DFT results

Task: estimate the HSE06 hybrid DFT result for Ni₃PtCa₂ (No. 166).
Answer: calculated E_gap 0.00 eV

Q: What does HSE06 hybrid DFT give for RhSrF₆ (No. 148) (lattice parameters set to CaRhF₆ values) (remark: doubtful: it relaxed to a cell whose proportions differ from the given one's by over 8%)?
A: The calculated E_gap is 2.27 eV.